{"formula": "1T-TiSe2", "sg": "P-3m1", "xc": "PBE+D3(BJ)", "formation energy from the elements [eV atom⁻¹]": -1.12}
{"formula": "K5Cl3Br2", "sg": "Immm", "xc": "GGA-PBEsol", "formation energy from the elements [eV atom⁻¹]": -1.94}
{"formula": "Zr2CN", "sg": "P4/mmm", "xc": "r²SCAN", "remark": "doubtful: it includes the strain energy of another functional's geometry", "formation energy from the elements [eV atom⁻¹]": -1.55}
{"formula": "SnHfO4", "sg": "P2_1/m", "xc": "revTPSS", "remark": "doubtful: it includes the strain energy of another functional's geometry", "formation energy from the elements [eV atom⁻¹]": -2.54}
{"formula": "BiSnSbTe4", "sg": "R3m", "xc": "vdW-DF-cx", "formation energy from the elements [eV atom⁻¹]": -0.23}
{"formula": "AlB3N2As2", "sg": "Imm2", "xc": "GGA-PBE", "formation energy from the elements [eV atom⁻¹]": -0.01}
{"formula": "AlB2-type titanium diboride", "sg": "P6/mmm", "experiment": "formation enthalpy = -293.3 kJ/mol", "xc": "PET-OMAD-S (machine-learned potential)", "formation energy from the elements [eV atom⁻¹]": -1.13}
{"formula": "Hf3Sn3S6Te5Se", "sg": "P31m", "xc": "GGA-PBE", "remark": "doubtful: it includes the strain energy of another functional's geometry", "formation energy from the elements [eV atom⁻¹]": -0.70}
{"formula": "Ti2ZrHfO8", "sg": "Pmmm", "xc": "GGA-PBEsol", "formation energy from the elements [eV atom⁻¹]": -3.27}
{"formula": "PtNiZr2Ge2", "sg": "P-4m2", "xc": "GGA-PBE", "remark": "doubtful: it includes the strain energy of another functional's geometry", "formation energy from the elements [eV atom⁻¹]": -0.87}
{"formula": "Mo2SSe2Te", "sg": "P2_1/m", "xc": "r²SCAN", "remark": "doubtful: it includes the strain energy of another functional's geometry", "formation energy from the elements [eV atom⁻¹]": -0.68}
{"formula": "TiCsBr3", "sg": "P6_3/mmc", "xc": "GGA-PBEsol", "formation energy from the elements [eV atom⁻¹]": -1.57}
{"formula": "InSc2N3", "sg": "P-3m1", "xc": "GGA-PBEsol", "formation energy from the elements [eV atom⁻¹]": -1.29}
{"formula": "BiSb3Se2Te4", "sg": "R3m", "xc": "revTPSS", "remark": "doubtful: it includes the strain energy of another functional's geometry", "formation energy from the elements [eV atom⁻¹]": -0.19}
{"formula": "WTa2Si6", "sg": "C222", "xc": "GGA-PBEsol", "formation energy from the elements [eV atom⁻¹]": -0.51}
{"formula": "Bi3ScO4Se2", "sg": "Amm2", "xc": "GGA-PBEsol", "formation energy from the elements [eV atom⁻¹]": -1.48}